First-principles data

PET-OMat-S (machine-learned potential) run on Ga₅PN₂As₂ (space group Cm, monoclinic) finished: enthalpy of mixing ΔH_mix from the R3m end members Ga₅P₃As₂ and Ga₅N₃As₂ = 79.12 meV/atom